α-NbO2, interstitial Mo; r2SCAN (remark: this charge state isn't settled); closest molybdenum–oxygen distance, charge state +4: 2.10 Å; closest molybdenum–oxygen distance, charge state +2: 2.10 Å